| compound | space group | case | theory | result |
|---|---|---|---|---|
| monoclinic KCrF3 | - | - | GGA-PBE | shortest bond length from F to its first coordination sphere 1.987 angstrom; d_max from F to its first coordination shell 2.032 angstrom |
| hexagonal MoSeTe | No. 186 | ε_biax = +1% in the (0001) plane | PBE+D2 | atomic volume 23 Å³/atom |
| InTe | - | 2D form | r²SCAN | electron affinity 3.8 eV |
| trigonal Na3ClI2 | No. 164 | (0001) plane strained biaxially by +3%, remaining dimensions unchanged | SevenNet-0 (machine-learned potential) | E(ε) − E(0) 6.438 meV per atom; mean in-plane normal stress in the tension-positive convention 1.013 GPa |